Computed values

Calculations on a 2D slab of I2 Pb1 (two layers, turned 180°, I over I) with PET-OMAD-S+D3(BJ) (machine-learned potential) yield a binding energy per unit area between the two layers of 0.220 J/m2.
With PBE+D3(BJ), we obtain for a sheet of BiSbSTe2 (two layers, parallel, Te over Sb) a binding energy per unit area between the two layers of 0.383 J/m2.
Calculations on a sheet of GaSe (two layers, turned 180°, Se over Ga) with r2SCAN+D3(BJ) yield a binding energy per unit area between the two layers of 0.253 J/m2.
With PET-OMat-S+D3(BJ) (machine-learned potential), we obtain for a 2D slab of Al2 Se1 Te1 (two layers, turned 180°, Se over a hollow) a binding energy per unit area between the two layers of 0.275 J/m2.
Calculations on a 2D slab of S1 Se1 W1 (two layers, parallel, Se over S) with vdW-DF yield a binding energy per unit area between the two layers of 0.247 J/m2.
Calculations on a sheet of WSeTe (two layers, turned 180°, Se over a hollow) with LDA yield a binding energy per unit area between the two layers of 0.156 J/m2.
Calculations on a 2D slab of Ga1 S1 Sb1 Se2 (two layers, turned 180°, Se over Sb) with LDA yield a binding energy per unit area between the two layers of 0.212 J/m2.
Calculations on a sheet of BiSbSe2Te (two layers, turned 180°, Se over Te) with PBE+D3(BJ) yield a binding energy per unit area between the two layers of 0.389 J/m2.
With rev-vdW-DF2, we obtain for a 2D slab of Te2 W1 (two layers, turned 180°, Te over W) (remark: doubtful) a binding energy per unit area between the two layers of 0.336 J/m2.